DFT results

[HSE06] HfNbWO10As in P2, carriers: holes (remark: or more): maximum effective mass of holes over all directions with the HSE06 hybrid functional = 50 m₀
[HSE06] Mg7NaK6H8F13 in P4mm (remark: or more): maximum effective mass of holes over all directions with the HSE06 hybrid functional = 50 m₀